Computed values

Crystal	System	Method	Remark	Harmonic frequency [cm-1]	Anharmonic vibrational frequency in the Morse approximation [cm-1]	Harmonic frequency of the deuterated isotopologue (D replacing H) [cm-1]
low-cristobalite SiO₂(101) (single-silanol coverage: 4.9 nm⁻²)	band of the C-H stretch of CH3 bonded to N (mixed with the antisymmetric C-H stretch of CH3 bonded to N; the higher in wavenumber of 2 such; one mode per cell) at the reacting site after the step La-O-H* + Hf(NMe2)4 → La-O-Hf(NMe2)3* + HNMe2 (earlier: LaCp3 binds at O-H and loses Cp as CpH, then H2O replaces the grafted group's Cp with OH, releasing CpH (twice)), supercell cross-section 1.6 nm²	r2SCAN+rVV10	such values missed their lab check in r2SCAN+rVV10; other bonds also changed, which the equation doesn't show; the product may have lower forms	2960	2821	2180